Calculated properties

## Zr2Ni2GeSb (Fdd2), hafnium replacing zirconium (Hf(Zr)), 1 in every 8 substituted
PBEsol results
substitutional energy: 0.23 eV